| Crystal | System | Theory | Remark | Shift on doping of the fourth-lowest level into which the valence band edge splits [eV] | Spectral weight of the fourth-lowest level into which the valence band edge splits [%] |
|---|---|---|---|---|---|
| oxygen-doped germanium (Fd-3m) with a substitutional dopant concentration of 6.8×10²⁰ cm⁻³ (1.56 at.%) | periodic array of neutral dopants, at the undoped r2SCAN lattice, site symmetry mm2, no spin-orbit coupling, conduction band edge taken at L | r2SCAN | not checked against measurements; another form is close in energy, and other methods may prefer it; its carriers are neither clearly free nor bound; the valence band edge is ill-defined | 0.377 | 18 |